First-principles data

- a-InGaZnO₄ model prepared by cooling at 270 K/ps, In atom (neighbours O at 2.07, 2.13, 2.16, 2.21, 2.33 and 2.34 Å; nearest metal In at 3.03 Å; 5.02 Å from the defect) at an O vacancy holding one H (charge 0; as H on metal; the missing O was bonded to 1 In, 1 Ga and 2 Zn; nearest metals Ga at 1.8 Å, Zn at 1.9 Å, Zn at 2.2 Å, In at 2.4 Å and Zn at 3.4 Å): r2SCAN (remark: not checked against measurements; a learned potential made the glass; it may ionize in a larger cell; this method's Ga and In couplings were 30 to 70% too small in two measured radicals; the isotropic part lacks core polarization; this form is never the stable one in HSE06) isotropic ¹¹⁵In hyperfine coupling 87.0 MHz, principal ¹¹⁵In hyperfine value (smallest in size) 86.2 MHz, principal ¹¹⁵In hyperfine value (middle in size) 86.4 MHz, principal ¹¹⁵In hyperfine value (largest in size) 88.4 MHz
- a-InGaZnO (In:Ga:Zn = 1:2:1), In atom (neighbours O at 2.09, 2.15, 2.21 and 2.32 Å; nearest metal Zn at 2.86 Å; 1.78 Å from the defect) with the most spin in its sphere at an O vacancy with one H 3.4 Å away (charge 0; as H on metal; the missing O was bonded to 1 In, 2 Ga and 1 Zn; the metals nearest to the vacant site are In at 1.8 Å, Zn at 2.0 Å, Ga at 2.5 Å, Ga at 3.2 Å and Ga at 3.3 Å): LAK on r²SCAN geometries (remark: not checked against measurements; a learned potential made the glass; the isotropic part lacks core polarization; this form is never the stable one in HSE06) isotropic ¹¹⁵In hyperfine coupling 5201 MHz, principal ¹¹⁵In hyperfine value (smallest in size) 5086 MHz, principal ¹¹⁵In hyperfine value (middle in size) 5090 MHz, principal ¹¹⁵In hyperfine value (largest in size) 5427 MHz
- amorphous InZnO_x (In/Zn = 2/1), In atom (neighbours O at 2.07, 2.13, 2.15, 2.18 and 2.22 Å; nearest metal In at 2.93 Å; 5.6 Å from the defect) at an O vacancy holding one H (charge 0; as H on metal; the missing O was bonded to 3 In; nearest metals In at 1.8 Å, In at 2.3 Å, In at 2.3 Å, Zn at 3.1 Å and In at 3.5 Å): r2SCAN (remark: not checked against measurements; a learned potential made the glass; it may ionize in a larger cell; this method's Ga and In couplings were 30 to 70% too small in two measured radicals; the isotropic part lacks core polarization; this form is never the stable one in HSE06) isotropic ¹¹⁵In hyperfine coupling 53.3 MHz, principal ¹¹⁵In hyperfine value (smallest in size) 51.9 MHz, principal ¹¹⁵In hyperfine value (middle in size) 52.1 MHz, principal ¹¹⁵In hyperfine value (largest in size) 56.0 MHz
- amorphous InZnO_x (In/Zn = 5/1), In atom (neighbours O at 2.10, 2.16, 2.19 and 2.20 Å; nearest metal In at 3.16 Å; 1.99 Å from the defect) with the most spin in its sphere at an O vacancy with one H 2.6 Å away (charge 0; as H on metal; the missing O was bonded to 3 In; the metals nearest to the vacant site are In at 2.0 Å, In at 2.1 Å, In at 2.3 Å, Zn at 3.3 Å and Zn at 3.3 Å): HSE06 on r²SCAN geometries (remark: not checked against measurements; a learned potential made the glass; it may ionize in a larger cell; this method's Ga and In couplings were 30 to 70% too small in two measured radicals; the isotropic part lacks core polarization; this form is never the stable one in HSE06) isotropic ¹¹⁵In hyperfine coupling 3666 MHz, principal ¹¹⁵In hyperfine value (smallest in size) 3589 MHz, principal ¹¹⁵In hyperfine value (middle in size) 3593 MHz, principal ¹¹⁵In hyperfine value (largest in size) 3818 MHz
- a-InGaZnO (In:Ga:Zn = 1:3:6), In atom (neighbours O at 2.06, 2.14, 2.16, 2.18 and 2.25 Å; nearest metal Zn at 3.04 Å; 5.19 Å from the defect) at an O vacancy with one H 4.0 Å away (charge 0; as H on metal; the missing O was bonded to 1 Ga and 3 Zn; the metals nearest to the vacant site are Zn at 1.6 Å, Zn at 1.7 Å, Zn at 1.8 Å, Zn at 3.5 Å and Zn at 3.5 Å): LAK on r²SCAN geometries (remark: not checked against measurements; a learned potential made the glass; the isotropic part lacks core polarization; this form is never the stable one in HSE06) isotropic ¹¹⁵In hyperfine coupling 37.6 MHz, principal ¹¹⁵In hyperfine value (smallest in size) 35.4 MHz, principal ¹¹⁵In hyperfine value (middle in size) 36.0 MHz, principal ¹¹⁵In hyperfine value (largest in size) 41.4 MHz
- a-InGaZnO (In:Ga:Zn = 1:1:2), In atom (neighbours O at 2.07, 2.11, 2.12, 2.14 and 2.53 Å; nearest metal Ga at 3.05 Å; 4.14 Å from the defect) at an O vacancy with one H 2.1 Å away (charge 0; as H on metal; the missing O was bonded to 1 In, 1 Ga and 2 Zn; the metals nearest to the vacant site are Zn at 1.6 Å, Zn at 1.9 Å, In at 2.2 Å, Ga at 3.0 Å and Ga at 3.5 Å): LAK on r²SCAN geometries (remark: not checked against measurements; a learned potential made the glass; it may ionize in a larger cell; the isotropic part lacks core polarization; this form is never the stable one in HSE06) isotropic ¹¹⁵In hyperfine coupling 73.0 MHz, principal ¹¹⁵In hyperfine value (smallest in size) 71.0 MHz, principal ¹¹⁵In hyperfine value (middle in size) 72.0 MHz, principal ¹¹⁵In hyperfine value (largest in size) 77.0 MHz